Computed values

## trigonal Ga3AlIn2N6 [P31m, No. 157]
SevenNet-l3i5 (machine-learned potential) results
average volume per atom: 13 Å³/atom

## (100)-oriented γ-TiCu surface [P4/nmm, No. 129], 7.8 Å film
PBE results
γ_surf: 2.0 J m-2

## (010)-oriented orthorhombic Hf2TiC3 surface [Cmmm, No. 65], 20.3 Å film
PBE results
DOS within ~0.2 eV of EF: 0.128 states/eV per atom

## (001)-oriented tetragonal Zr2Ag surface [I4/mmm, No. 139], 6.0 Å film
r²SCAN results
DOS within ~0.2 eV of EF: 1.788 states/eV per atom

## Cu [Fm-3m]
PBE results
remark: doubtful
DOS within ~0.4 eV of EF: 0.293 states/eV per atom

## In3GaSe2S2 [Pm], Ge substituting for Ga, 1 in 4
PBE results
unit cell dimension a: 4.919 Å
lattice parameter b: 4.009 Å
cell parameter along the c axis: 10.74 Å
average of the 4 shortest interatomic distances from the doping site: 2.614 Å
ΔV_atom/V_atom: -1.698 %

## cubic spinel ZnIn2O4
AM05 results
Voigt–Reuss–Hill shear modulus: 57.97 GPa
Young's modulus (Voigt–Reuss–Hill average): 153.6 GPa
single-crystal elastic constant C11: 204.3 GPa
single-crystal elastic constant C12: 116.6 GPa
single-crystal elastic constant C44: 69.89 GPa
isotropic Poisson ratio (VRH): 0.325

## monoclinic Pt2AgCu4Al3 [Cm, No. 8]
MACE-MPA-0 (machine-learned potential) results
average volume per atom: 15 Å³/atom